the monoclinic Sn₃Sr₂O₈ (110) surface (C2/m) (5.6 Å thin film) was studied in r2SCAN+D3(BJ)-ATM, where its E_vac − E_VBM equals 5.56 eV.